Calculated properties

crystal	case	method	remark	C_Q(⁶⁷Zn) [MHz]	EFG asymmetry parameter η
amorphous Ga-Zn oxide (Ga:Zn = 1:5)	Zn atom (bonded to 4 O; 3.17 Å from the defect) at an O vacancy (charge +2; the missing O was bonded to 1 Ga and 2 Zn; nearest metals Ga at 1.8 Å, Zn at 2.1 Å, Zn at 2.5 Å, Zn at 3.2 Å and Zn at 3.6 Å)	DFT (r2SCAN)	such values missed their lab check; a learned potential made the glass	-23.1	0.60